Compound  Symmetry  Theory  Remark  Result
K2Re3C2N2Se5  P21/c  r²SCAN  -  theoretical minimum direct band gap with spin-orbit coupling 1.40 eV
Cu1 In1 S3 Sr1  Cmcm  r²SCAN shifted to the HSE06 gap  -  refractive index along the a axis at 589 nm 2.80; refractive index for 589 nm light polarised parallel to the b-axis 2.77; refractive index for 589 nm light polarised parallel to the c-axis 2.87
Ca3Al4Sn2  P-62m  r²SCAN  metallic, and in good metals electrons carry most of the heat  electronic heat conductivity λ_e at 300 K by the Wiedemann–Franz–Lorenz law 26 W m-1 K-1; Pugh's ratio B/G 1.67; speed of sound (longitudinal) 5.13 km/s; speed of sound (transverse waves) 2.96 km/s; Debye-averaged speed of sound 3.28 km/s; θ_D 340 K; minimum phonon thermal conductivity 0.74 W m-1 K-1
Pd1 S3 Sn4  Pm  r²SCAN+rVV10  -  colour parameter L* 75; a* coordinate in CIELAB color space -3; CIE 1976 b* coordinate 3; chroma (C*_ab) 4
As2 Fe1 Ti3  P-4m2  r²SCAN  -  average Bader charge of Ti 1.23 e; average Bader charge of Fe -0.29 e; average Bader charge of As -1.71 e
Li1 Ni2 Si1  Fm-3m  r²SCAN  -  real relative permittivity (n² − k²) at 633 nm -4.0; imaginary part of the dielectric function at 633 nm 9.8
N1 Pd1 Ti2  P6_3/mmc  r²SCAN  -  interband contribution to ε_2 at 3 eV 16; interband contribution to ε_2 at 5 eV 9.7
Pd2TiTe6  C2/m  r²SCAN+rVV10  -  average volume per atom 27.2 Å³/atom
Cu1 Pt1 Sc2  Fm-3m  r²SCAN  -  N_3d(E_F) of Sc in states/(eV·Sc atom) 0.64; N_5d(E_F) of Pt in states/(eV·Pt atom) 0.18; N_3d(E_F) of Cu in states/(eV·Cu atom) 0.12
VTe4  P4/nbm  r²SCAN+rVV10  metallic, and in good metals electrons carry most of the heat  Pugh's ratio B/G 2.38; speed of sound (longitudinal) 2.98 km/s; speed of sound (transverse waves) 1.55 km/s; Debye-averaged speed of sound 1.73 km/s; θ_D 169 K; minimum phonon thermal conductivity 0.36 W m-1 K-1
Al4 Ge2 Rh1 Y2  I4/mmm  r²SCAN  -  wavelength of the dip in reflectivity 600 nm; minimum reflectance of the dip 42 %
copper monosulfide  P6_3mc  r²SCAN  -  wavelength of the dip in reflectivity 490 nm; minimum reflectance of the dip 10 %
silver sulphate  I-42m  r²SCAN  -  electron effective mass in the ab plane 0.45 m0; m_e*[001] 0.64 m0
Ba1 Co1 Eu2 O5  Immm  r²SCAN+U  -  Pugh's ratio B/G 2.22; speed of sound (longitudinal) 5.30 km/s; speed of sound (transverse waves) 2.81 km/s; Debye-averaged speed of sound 3.14 km/s; θ_D 385 K; minimum phonon thermal conductivity 1.0 W m-1 K-1
As4 Ni3 Pd1 Y2  P-4m2  r²SCAN  -  interband contribution to ε_2 at 0.5 eV 53; interband contribution to ε_2 at 0.75 eV 49; interband contribution to ε_2 at 1 eV 36; interband contribution to ε_2 at 1.25 eV 24; interband contribution to ε_2 at 1.5 eV 18; interband contribution to ε_2 at 2 eV 16
Cs1 P2 S3 Se4 Y1  C2  r²SCAN+rVV10 shifted to the HSE06 gap  -  refractive index for 589 nm light polarised parallel to the b-axis 2.34; refractive index for 589 nm light polarised parallel to the c-axis 2.43; refractive index n at 589 nm for polarisation normal to (100) 2.50